Compound	Space group	Case	Method	Result	experimental value
tetragonal O<sub>5</sub>TiW	I4mm	at 3 GPa	GGA-PBE	a 5.146 Å; unit-cell edge length c 9.127 Å; mass density 4.283 g cm⁻³; ⟨d<sub>NN</sub>⟩ 1.844 Å; shortest Ti nearest-neighbour distance 1.860 Å; longest Ti–X distance (X = first-shell neighbor) 1.887 Å	-
rhombohedral boron oxide (B<sub>2</sub>O<sub>3</sub>)	R-3c	(0001) plane strained biaxially by +3%	r²SCAN+rVV10	a 4.490 Å; mass density 2.255 g cm⁻³; ⟨d<sub>NN</sub>⟩ 1.378 Å; shortest B nearest-neighbour distance 1.378 Å; longest B–X distance (X = first-shell neighbor) 1.378 Å; lattice strain perpendicular to the (0001) planes 0.689 %	unstrained B2O3 (amorphous, vitreous): density = 1.8766 g/cm³ (273 K)
BiSbTe3	Cm	-	PBE+D3(BJ)	a 15.37 Å; b 4.278 Å; unit-cell edge length c 9.683 Å; mass density 7.462 g cm⁻³; ⟨d<sub>NN</sub>⟩ 2.943 Å; β (conventional cell) 94.12 deg	-
monoclinic N<sub>6</sub>Nb<sub>4</sub>TaZr	C2/m	at 7.5 GPa	r²SCAN	a 16.17 Å; b 3.109 Å; unit-cell edge length c 5.393 Å; mass density 9.392 g cm⁻³; ⟨d<sub>NN</sub>⟩ 2.180 Å; shortest Nb nearest-neighbour distance 2.160 Å	-
tetragonal Ba<sub>2</sub>NbO<sub>6</sub>Sc	P4/mmm	-	GGA-PBEsol	a 4.092 Å; unit-cell edge length c 8.251 Å; mass density 6.112 g cm⁻³; ⟨d<sub>NN</sub>⟩ 2.162 Å	-
orthorhombic lanthanum aluminate (LaAlO<sub>3</sub>)	Imma	-	GGA-PBEsol	a 5.339 Å; b 7.539 Å; unit-cell edge length c 5.362 Å; mass density 6.583 g cm⁻³; ⟨d<sub>NN</sub>⟩ 2.010 Å; d<sub>min</sub>(Al–any atom) 1.899 Å	LaAlO3 (pseudocubic perovskite, R-3c): density = 6.51 g/cm³ (single crystal, 298 K)
ScVMo2	P2/m	+3% biaxial strain in the (010) plane	GGA-PBEsol	a 2.848 Å; b 4.139 Å; unit-cell edge length c 5.506 Å; mass density 7.445 g cm⁻³; ⟨d<sub>NN</sub>⟩ 2.606 Å; shortest V nearest-neighbour distance 2.569 Å	-
Fe2Co3Ni3	P4mm	+1.5% biaxial strain in the (110) plane	GGA-PBEsol	a 3.495 Å; unit-cell edge length c 7.059 Å; mass density 8.951 g cm⁻³; ⟨d<sub>NN</sub>⟩ 2.441 Å; shortest Ni nearest-neighbour distance 2.441 Å; longest Ni–X distance (X = first-shell neighbor) 2.505 Å	-
hexagonal AlGaO<sub>6</sub>Sc<sub>2</sub>	P-6m2	-	GGA-PBEsol	a 3.257 Å; unit-cell edge length c 11.62 Å; mass density 4.397 g cm⁻³; ⟨d<sub>NN</sub>⟩ 1.939 Å; shortest Al nearest-neighbour distance 1.856 Å; longest Al–X distance (X = first-shell neighbor) 1.880 Å	-
Sn3GeO8	Immm	-	GGA-PBE	a 6.320 Å; b 6.713 Å; unit-cell edge length c 6.731 Å; mass density 6.474 g cm⁻³; ⟨d<sub>NN</sub>⟩ 1.992 Å	-
CuAlO2	R3m	at 1.5 GPa	GGA-PBE	a 3.113 Å; unit-cell edge length c 16.13 Å; mass density 4.507 g cm⁻³; ⟨d<sub>NN</sub>⟩ 1.833 Å; average nearest-neighbor distance at the 4-coordinate Al site 1.831 Å	CuAlO2 (rhombohedral, R-3m) at ambient pressure: density = 5.104 g/cm³ (X-ray)
wurtzite aluminum antimonide	P6<sub>3</sub>mc	-	GGA-PBE	a 4.386 Å; unit-cell edge length c 7.218 Å; mass density 4.107 g cm⁻³; ⟨d<sub>NN</sub>⟩ 2.690 Å	AlSb (F-43m): density = 4.18 g/cm³ (solid at its melting point)
InGa3Sb4	R3m	at 8 GPa	GGA-PBE	a 4.267 Å; unit-cell edge length c 41.93 Å; mass density 6.111 g cm⁻³; ⟨d<sub>NN</sub>⟩ 2.591 Å; shortest Ga nearest-neighbour distance 2.566 Å; longest Ga–X distance (X = first-shell neighbor) 2.595 Å	-
orthorhombic STe<sub>2</sub>Zn<sub>3</sub>	C222	(001) plane strained biaxially by +1.2%	GGA-PBEsol	a 5.903 Å; b 17.64 Å; unit-cell edge length c 5.738 Å; mass density 5.373 g cm⁻³; ⟨d<sub>NN</sub>⟩ 2.457 Å; shortest Zn nearest-neighbour distance 2.380 Å	-
monoclinic KLiMn<sub>3</sub>O<sub>6</sub>	C2	at 12 GPa	GGA-PBEsol	a 5.206 Å; b 8.259 Å; unit-cell edge length c 5.491 Å; mass density 4.489 g cm⁻³; ⟨d<sub>NN</sub>⟩ 1.923 Å; shortest O nearest-neighbour distance 1.843 Å	-
Mo2V2S5Se3	P3m1	-1.6% uniaxial strain along [1-100]	PBE+D3(BJ)	a 3.159 Å; unit-cell edge length c 24.30 Å; mass density 5.410 g cm⁻³; ⟨d<sub>NN</sub>⟩ 2.389 Å; shortest Mo nearest-neighbour distance 2.386 Å; longest Mo–X distance (X = first-shell neighbor) 2.523 Å	-